Crystal & Symmetry & Functional & Cell volume per atom [Å3/atom] \\
\hline
ZrTaNb$_{2}$ & No. 225 & MACE-MPA-0 (machine-learned potential) & 19.4 \\